Calculated properties

formula & method & electronic density of states near the Fermi level (within about 0.2 eV) [states/eV per atom] & mean carrier speed at the Fermi energy [10⁵ m/s] \\
\hline
rock-salt CdSe & AM05 & 0.310 & 4.130 \\